First-principles data

DFT-LDA run on Sb2SeTe2, atomically thin sheet, bilayer, 0° twist, Te atop Sb (remark: doubtful) finished: ionization potential = 5.36 eV
PBE0@PBE run on InGaAl2N4 (P3m1), 1 + 1 superlattice finished: computed band gap Eg = 3.18 eV